Simulation summary

- La+Nb co-substituted HfO₂ with the tetragonal P42/nmc structure (cation-site fractions: 12.5% La, 12.5% Nb), 0 GPa, Hf₂₄La₄Nb₄O₆₄ quasirandom supercell, single configuration: r2SCAN+rVV10 (remark: the tetragonal cell is distorted, and is tetragonal only on average) Born effective charge Z* of La (average) 4.29 e, Born effective charge Z* of Hf (average) 5.31 e, Born effective charge Z* of Nb (average) 5.95 e, Born effective charge Z* of O (average) -2.63 e
- Sn₅Na [P4̄2₁m], r2SCAN-relaxed structure: LAK ballistic conductance per unit area across the (001) plane 0.0238 ×10¹⁵ S/m², ballistic conductance per unit area across the (100) plane 0.264 ×10¹⁵ S/m², ballistic conductance per unit area across the (110) plane 0.313 ×10¹⁵ S/m², ballistic conductance per unit area across the (101) plane 0.217 ×10¹⁵ S/m², ballistic conductance per unit area across the (111) plane 0.281 ×10¹⁵ S/m²
- amorphous Ga-Zn-O with Ga:Zn = 1:1, Ga atom (bonded to 4 O; 3.38 Å from the defect) at an O vacancy (charge +2; the missing O was bonded to 2 Ga and 1 Zn; nearest metals Ga at 1.9 Å, Ga at 2.0 Å, Zn at 2.2 Å, Zn at 3.1 Å and Ga at 3.2 Å): r2SCAN meta-GGA (remark: such values missed their lab check; a learned potential made the glass; the sign means little, as η is near 1) NQCC C_Q for Ga-71 -14.5 MHz, η_Q 0.92
- O interstitial near the amorphous Al₂O₃/amorphous InGa₃Zn₂O₈ interface, 0.9 Å into the amorphous InGa3Zn2O8 from interface 2, bonded to 1 Al + 1 In + 1 O at charge +2, bonded to 1 Ga + 1 In + 1 Zn at charge -2: TASK (remark: one site in one model; one charge is only metastable; the glass itself may hold the carrier; the same calculation in HSE06 missed its lab check) ε(+1/0) − E_VBM, a-InGa₃Zn₂O₈ -0.25 eV
- gas-phase dissociative electron attachment e⁻ + dmp → CH2NMe2⁻ + C2H4, parent molecule: 3-dimethylaminopropyl radical: r2SCAN-D4//ωB97X-D3(BJ) (remark: not checked against measurements) thermodynamic threshold energy at 0 K 1.09 eV
- amorphous InGaZnO4 of low density (5.24 g/cm³), O atom (bonded to 1 In, 1 Ga and 1 Zn; 3.24 Å from the defect) at interstitial H (charge -1; as a hydroxyl; nearest metals Zn at 2.6 Å, In at 2.7 Å, In at 2.7 Å, Ga at 3.0 Å and Ga at 3.3 Å): r2SCAN meta-GGA (remark: such values missed their lab check; a learned potential made the glass; metals trap two of the electrons, and in HSE06 such forms are almost never as stable as charge +1; includes a lasting rearrangement of the glass) oxygen-17 quadrupolar coupling C_Q 4.85 MHz, η_Q 0.73
- Ir(111), with a quarter layer of O in fcc hollows (2×2), C atom (in C2H5; bonded to 3 H and C; one of 2 alike) of reacted GaEt3 (split into C2H5Ga (on Ir and O), C2H5 (on O) and C2H5 (on Ir)), coverage 0.98 per nm²: r2SCAN+rVV10 (remark: other products may be lower) minimum C–H bond length 1.09 Å, largest bond length d(C–H) 1.10 Å, internuclear distance of the carbon-carbon bond 1.51 Å, height z (z = 0 at the top heavy atom of the adsorbate-free surface) 1.9 Å
- bare Co(0001), HfCl4 adsorbed on a full inhibitor layer of butanal (bound by butanal → C4H7O* + ½ H2; 6.1 per nm²), 1.47 nm² cell, gas at 10 Pa: transition-state theory on r2SCAN+rVV10 (remark: not checked against measurements; with estimated vibrations) log₁₀ of the equilibrium fractional surface coverage of the undissociated molecule at 250 °C, reactions excluded -10.0
- alpha-quartz silica [P3₂21], boron–carbon complex (BSi–CO), charge -1, spin 1, about C1 symmetry, nucleus: B with 3 O at 1.47 Å and 1 C at 1.59 Å, part of the defect, 1.59 Å from the atom with the most spin: HSE06 hybrid DFT ¹¹B quadrupolar coupling constant C_Q -1.06 MHz, quadrupolar asymmetry parameter η_Q 0.15, net spin within the atom's Voronoi cell 0.006 electrons, N_s↑ − N_s↓ in the atom's PAW sphere -0.008 electrons, p contribution to the site's PAW-sphere spin magnetisation -0.020 electrons
- aqueous-phase H₂O₂/NH₃ oxidation of the Si–Si bond in a SiH₂(SiH₃)-SiH₃ cluster representing silicon, 3 further explicit waters, etchant at 1 mol/L, its parts already together, an alternative to the lowest path found, one-step oxidation: r2SCAN-D4/SMD//B3LYP-D4 (remark: this method missed its lab check) overall free-energy barrier ΔG‡ (25 °C, largest climb from the reactants or any earlier minimum) 54.9 kJ/mol
- AuAl2 [Fm-3m], H migration by the interstitial mechanism, no tunneling: r2SCAN+rVV10 + harmonic transition-state theory on rescaled r2SCAN geometries and vibrations (remark: not checked against measurements; rough, as the barrier is comparable to kT) common logarithm of the diffusion constant in m² s⁻¹ at 100 °C -8.1, common logarithm of the diffusion constant in m² s⁻¹ at 400 °C -7.9, common logarithm of the diffusion constant in m² s⁻¹ at 800 °C -7.8, diffusion E_a (local Arrhenius slope, 400 °C) 0.03 eV, base-10 logarithm of the Arrhenius prefactor for diffusion in m²/s at 400 °C -7.6
- gas-phase reaction RuF5 → RuF4 + F: CCSD(T)//PBE0-D3(BJ) (remark: not checked against measurements) reaction enthalpy at 298 K 232.3 kJ/mol
- amorphous multicomponent oxide with In, Ga and Zn cations in a mole ratio of 5:1:6, O atom (neighbours In at 2.06 Å (which has 4 O), Zn at 2.10 Å (4 O), In at 2.19 Å (6 O), In at 2.32 Å (5 O)), non-defective cell, melt-quench realization 4, spectrum broadened by 1 eV, photon energies calibrated using the experimental ZnO peak: r2SCAN with half a core hole (remark: not checked against measurements; a learned potential made the glass) X-ray absorption cross-section σ at O K-edge peak 1 of 2 0.94 Mb, O K-edge XANES peak height (absolute cross section, 2nd of 2 peaks) 0.98 Mb
- gas-phase dissociation Ti(NEtMe)3 → Ti(NEtMe)2 + NEtMe: B2GP-PLYP-D3(BJ)//ωB97X-D3(BJ) (remark: not checked against measurements) ΔE_diss(0 K) 3.61 eV
- wurtzite Zn0.67Mg0.33O with Al on 12.5% of the cation sites and compensating vacancies on 6.25% of the cation sites, stress-free, one quasi-random Zn23Mg16Al6O48 cell, single domain: r2SCAN+rVV10 (remark: not checked against measurements) piezoelectric coefficient e33 1.64 C m⁻², piezoelectric coefficient e31 -0.62 C m⁻², piezoelectric coefficient e15 -0.43 C m⁻², e31,eff of a substrate-clamped thin film -1.61 C m⁻²
- a free-standing (-111) film of 5 cation layers cut from monoclinic (P21/c) Hf0.5Zr0.5O2, Hf and Zr in alternate planes, with 2 × (O replaced by 2 F) on each face per 44 Å² cell: r2SCAN+rVV10 (remark: not checked against measurements) ⟨d_bond⟩ in cation layer 1 from the higher-E_vac face 2.087 Å, ⟨d_bond⟩ in cation layer 2 from the higher-E_vac face 2.130 Å, ⟨d_bond⟩ in cation layer 3 from the higher-E_vac face 2.133 Å, ⟨d_bond⟩ in cation layer 4 from the higher-E_vac face 2.135 Å, ⟨d_bond⟩ in cation layer 5 from the higher-E_vac face 2.119 Å